dimolybdenum carbide (space group Pbcn), Bi diffusion via vacancies, on the Mo site, paired with a V_Mo, axes a < c < b / optB86b-vdW on r2SCAN geometries (remark: not checked against measurements; the host rearranges differently round the pair and the lone vacancy) / vacancy–solute binding energy, positive for attraction 2.77 eV